DFT results

Crystal; Symmetry; observed; Method; Result
Ge2Sn; Imm2; -; r2SCAN meta-GGA; "ρ_calc 5.470 g/cm³; mean nearest-neighbour distance 2.528 Å; lattice parameter a 4.225 Å; lattice parameter b 12.68 Å; unit-cell parameter c 5.986 Å; mean bond length between the Sn site and its 4 nearest neighbours 2.642 Å"
ilmenite magnesium metastannate; -; a = 5.234 Å (rhombohedral); r2SCAN meta-GGA; "ρ_calc 5.621 g/cm³; mean nearest-neighbour distance 2.038 Å; lattice parameter a 5.265 Å; unit-cell parameter c 14.10 Å; average distance d_avg from Sn to the 6 nearest atoms 2.081 Å"
cubic K2SnNbO6; Fm-3m; -; r2SCAN meta-GGA; "ρ_calc 4.852 g/cm³; mean nearest-neighbour distance 2.165 Å; lattice parameter a 8.083 Å; mean bond length between the Sn site and its 6 nearest neighbours 2.059 Å"
tetragonal zinc telluride; P42/mnm; ZnTe (F-43m): density 5.7 g/cm³ (300 K); r2SCAN meta-GGA; "ρ_calc 5.326 g/cm³; mean nearest-neighbour distance 2.626 Å; lattice parameter a 7.443 Å; unit-cell parameter c 4.344 Å; mean bond length between the Zn site and its 4 nearest neighbours 2.653 Å"
rhombohedral Ti2CoIr3; R-3m; -; DFT (PBEsol); "ρ_calc 13.94 g/cm³; mean nearest-neighbour distance 2.563 Å; lattice parameter a 5.097 Å; unit-cell parameter c 11.61 Å; mean bond length between the Ti site and its 16 nearest neighbours 2.952 Å"
Mo3Pd; Pm-3n; -; r2SCAN meta-GGA; "ρ_calc 10.65 g/cm³; mean nearest-neighbour distance 2.559 Å; lattice parameter a 4.972 Å; mean bond length between the Mo site and its 14 nearest neighbours 2.889 Å"
orthorhombic ordered HfSi0.75Ge0.25; Pmm2; -; r2SCAN meta-GGA; "ρ_calc 8.939 g/cm³; mean nearest-neighbour distance 2.721 Å; lattice parameter a 3.763 Å; lattice parameter b 6.606 Å; unit-cell parameter c 6.506 Å; mean bond length between the Hf site and its 10 nearest neighbours 3.045 Å"
orthorhombic Zn3Hg3SeTe5; Pmm2; -; r2SCAN meta-GGA; "ρ_calc 6.798 g/cm³; mean nearest-neighbour distance 2.681 Å; lattice parameter a 4.417 Å; lattice parameter b 4.432 Å; unit-cell parameter c 18.90 Å; mean bond length between the Zn site and its 4 nearest neighbours 2.638 Å"